| Crystal | System | Theory | Remark | Result |
|---|---|---|---|---|
| Ta(HN(CH3)2)(N(CH3)2)4(NH2) adsorbed on N-terminated ε-TaN(10-11) | - | optB88-vdW//rev-vdW-DF2 | the same calculation in rev-vdW-DF2 missed its lab check | E_form using solid Ta and CH₄, NH₃ and H₂ gases as references 4.60 eV |
| CH₃CH₂CHC adspecies on the Si termination of tetragonal WSi₂(112) | - | rev-vdW-DF2 | this method missed its lab check | reaction energy of formation from gaseous CH₄ and gaseous H₂ 3.12 eV |
| cyclo[CCHCHCHCHCH] adsorbed on Mo(321) precovered with 7.2 C per nm² | 1.11 nm² cell | rev-vdW-DF2 | this method missed its lab check on clean surfaces; the surface itself rearranges; the layer rearranges into a higher form than its reference, and a lower one may exist | reaction energy of formation from gaseous CH₄ and gaseous H₂ 4.93 eV; ΔE_ads relative to the clean surface (positive = weaker adsorption) 0.47 eV |
| adsorbed Al(CH₃)₃F on Al/Rh-terminated RhAl(110) | - | rev-vdW-DF2 | this method missed its lab check; some starts fell apart, so it may be short-lived | E_form using solid Al and CH₄, HF and H₂ gases as references -0.36 eV |
| cyclo[CH(Si)CHCHCHCH] adsorbed on Si-terminated TaSi2(10-12) | - | rev-vdW-DF2 | this method missed its lab check | ΔEf (vs. SiH₄(g), CH₄(g), H₂(g)) 4.50 eV |
| near-interface H interstitial at Al₂O₃ on Al₀.₂₅Ga₀.₇₅N(0001) | 5.0 Å into the amorphous Al2O3 from interface 1, the Ga face, (0001), of Al0.25Ga0.75N against Al2O3, bonded to 1 O at charge +1, bonded to 2 Al at charge -1, Fermi level at the VBM of Al0.25Ga0.75N, against H2 molecules | r²SCAN | one site in one model; not checked against measurements | defect formation energy in charge state +1 -1.88 eV |
| substitutional N at the O site in amorphous Ga₂O₃ | on a threefold O site with Ga neighbors at 1.83, 1.91 and 1.92 Å in the pristine host, Fermi energy at the conduction band edge, with respect to ½N₂ and ½O₂ | DD-PBE0 | a learned potential made the glass; not checked against measurements, and a related check on crystals missed; one site in one model | formation energy in charge state +1 7.17 eV; formation energy in charge state -1 2.50 eV |
| a-InGaZnO (In:Ga:Zn = 1:3:2) with one O atom replaced by N | O site, original bond lengths Ga–O 1.79 Å, Zn–O 1.94 and 2.10 Å, In–O 2.41 Å, EF at the CBM, referenced to ½N₂ and ½O₂ | r²SCAN | a learned potential made the glass; not checked against measurements, and a related check on crystals missed; one site in one model | formation energy in charge state -1 4.08 eV |
| interstitial H near the a-SiO₂/a-InGaZnO₄ interface (model 2) | site in a-InGaZnO₄ at 0.8 Å from interface no. 2, bound to 1 O in the +1 state and to 1 Ga plus 1 In in the -1 state, Fermi energy at the a-InGaZnO₄ valence band edge, vs. H₂ molecules | r²SCAN | one site in one model; not checked against measurements | defect formation energy in charge state +1 -2.49 eV |
| adsorbed CH₂ on Ru(101̄5) | - | optB88-vdW//rev-vdW-DF2 | the same calculation in rev-vdW-DF2 missed its lab check | reaction energy of formation from gaseous CH₄ and gaseous H₂ 0.47 eV |
| adsorbed CH₃NH on Al/Sc-terminated Al₃Sc(111) | - | RPBE//rev-vdW-DF2 | the same calculation in rev-vdW-DF2 missed its lab check | ΔEf (vs. CH₄(g), NH₃(g), H₂(g)) 0.73 eV |
| one extra H2O molecule (intact or dissociated into two OH groups) in amorphous In-Ga-Zn-O (In:Ga:Zn = 2:3:1) | at a site beside a void where it rests at charge 0 as two hydroxyls, with O bonded to Ga at 2.03 Å, In at 2.29 Å, In at 2.57 Å, and O bonded to Zn at 2.08 Å, In at 2.16 Å, Ga at 2.28 Å, Fermi level at the conduction band minimum, against water vapour | r²SCAN | a learned potential made the glass; not checked against measurements, and a related check on crystals missed; without dispersion; one site in one model | formation energy in charge state 0 -0.98 eV |
| C(ads) on CoAl(110), Al/Co-terminated | - | optB88-vdW//rev-vdW-DF2 | the same calculation in rev-vdW-DF2 missed its lab check | reaction energy of formation from gaseous CH₄ and gaseous H₂ 1.69 eV |
| N on O's site in amorphous InGaZnO4 (cooled at 270 K/ps) | at an O site originally bonded to Zn at 1.89 Å, Zn at 1.95 Å, Zn at 2.10 Å, In at 2.17 Å, Fermi level at the conduction band minimum, against ½N2 and ½O2 | r²SCAN | a learned potential made the glass; not checked against measurements, and a related check on crystals missed; one site in one model | formation energy in charge state +1 5.18 eV; formation energy in charge state -1 3.57 eV |
| IrCp(CO) adsorbed on Ir(211) | - | optB88-vdW//rev-vdW-DF2 | the same calculation in rev-vdW-DF2 missed its lab check | E_form using solid Ir and CH₄, H₂O and H₂ gases as references 4.47 eV |
| CO-precovered Rh(111) (6.0 CO per nm²) with adsorbed HCO | periodic surface cell of 1.01 square nanometres | RPBE//rev-vdW-DF2 | the same calculation in rev-vdW-DF2 missed its lab check on clean surfaces | ΔEf (vs. CH₄(g), H₂O(g), H₂(g)) 2.01 eV |
| N_O in amorphous In-Ga oxide (In:Ga = 1:1) | O position with first-shell Ga at 1.90, 1.92 Å and In at 2.24 Å in the undefected host, EF at the CB minimum, (1/2)N₂ and (1/2)O₂ as energy references | HSE06 | a learned potential made the glass; not checked against measurements, and a related check on crystals missed; a single hole may be bound too weakly; one site in one model; may include the glass's own relaxation | formation energy in charge state 0 4.32 eV |
| Hf(HN(CH3)2)N adsorbed on Hf/N-terminated HfN(100) | - | rev-vdW-DF2 | this method missed its lab check; the program warned about an electronic state | E_form using solid Hf and CH₄, NH₃ and H₂ gases as references 1.04 eV |
| IrH adsorbed on Al/Ir-terminated IrAl(110) | - | RPBE//rev-vdW-DF2 | the same calculation in rev-vdW-DF2 missed its lab check | formation energy with respect to solid Ir and gas-phase H₂ 1.12 eV |
| O₂ interstitial in amorphous In-Zn oxide with a cation ratio of In:Zn = 5:1 | site: beside a void, form at q = 0: triplet O₂, metal bonds: none on either O, EC − EF = 0 eV, reference: O₂(g) | HISS | a learned potential made the glass; not checked against measurements, and a related check on crystals missed; without dispersion; one site in one model | formation energy in charge state 0 1.44 eV; formation energy in charge state -1 0.86 eV; formation energy in charge state -2 0.50 eV |
| SiH₃SiH* on Si-terminated NbSi₂(101̄2) | - | optB88-vdW//rev-vdW-DF2 | the same calculation in rev-vdW-DF2 missed its lab check | reaction energy of formation from gaseous SiH₄ and gaseous H₂ -0.97 eV |
| adsorbed BH₂ on W(110) | - | RPBE//rev-vdW-DF2 | the same calculation in rev-vdW-DF2 missed its lab check | reaction energy of formation from gaseous BH₃ and gaseous H₂ -2.27 eV |
| substitutional N at the O site in amorphous In₂O₃ | O site with original O–In bond lengths of 2.12, 2.15, 2.17 and 2.47 Å, EF at the CBM, referenced to ½N₂ and ½O₂ | DD-PBE0 | a learned potential made the glass; not checked against measurements, and a related check on crystals missed; one site in one model; includes a lasting rearrangement of the glass | formation energy in charge state +1 4.72 eV |
| N on O's site in amorphous In-Ga-Zn oxide (In:Ga:Zn = 1:1:4) | mean over sites, Fermi level at the conduction band minimum, against ½N2 and ½O2 | DD-PBE0 | a learned potential made the glass; not checked against measurements, and a related check on crystals missed; a single hole may be bound too weakly | formation energy in charge state 0 4.66 eV |
| Al(N(CH3)2)Cl adsorbed on Al-terminated γ-TiAl(110) | - | RPBE//rev-vdW-DF2 | the same calculation in rev-vdW-DF2 missed its lab check | ΔEf (vs. Al(s), CH₄(g), NH₃(g), HCl(g), H₂(g)) -0.14 eV |
| SiCl₂N(C(CH₃)(NCH(CH₃)₂))(CH(CH₃)₂) surface species on (110)-oriented, Co/Si-terminated CoSi₂ | - | rev-vdW-DF2 | this method missed its lab check | formation energy relative to CH₄(g), NH₃(g), SiH₄(g), HCl(g) and H₂(g) 3.05 eV |
| cyclo[CH2CH2CH2CH2CH2CH] adsorbed on Ni(111) | - | RPBE//rev-vdW-DF2 | the same calculation in rev-vdW-DF2 missed its lab check | reaction energy of formation from gaseous CH₄ and gaseous H₂ 6.16 eV |
| CHCO adsorbed on Cu(111) | - | RPBE//rev-vdW-DF2 | the same calculation in rev-vdW-DF2 missed its lab check | ΔEf (vs. CH₄(g), H₂O(g), H₂(g)) 4.25 eV |
| adsorbed CFO on Co(0001) | - | RPBE//rev-vdW-DF2 | the same calculation in rev-vdW-DF2 missed its lab check | formation energy (gas-phase reference states: H₂O, CH₄, HF, H₂) 2.55 eV |
| SiCl₂CH₂CHCH₂ adsorbed on Si-terminated IrSi(011) (axes b < a < c) | - | RPBE//rev-vdW-DF2 | the same calculation in rev-vdW-DF2 missed its lab check; some starts fell apart, so it may be short-lived | formation energy (gas-phase reference states: CH₄, SiH₄, HCl, H₂) 0.89 eV |
| a-InGaZnO (In:Ga:Zn = 1:4:1) with one O atom replaced by N | O site originally coordinated by Ga (1.91 Å), Zn (1.92 Å) and In (2.44 Å), EF at the CBM, referenced to ½N₂ and ½O₂ | HSE06 | a learned potential made the glass; not checked against measurements, and a related check on crystals missed; one site in one model | formation energy in charge state +1 5.40 eV; formation energy in charge state -1 3.27 eV |
| a-InGaZnO (In:Ga:Zn = 3:1:1) with one O atom replaced by N | parent site O, CN = 3: Zn 1.91 Å, In 2.02 Å, In 2.03 Å, Fermi level: CBM, references: ½N₂, ½O₂ | r²SCAN | a learned potential made the glass; not checked against measurements, and a related check on crystals missed; a single hole may be bound too weakly; one site in one model | formation energy in charge state 0 4.67 eV |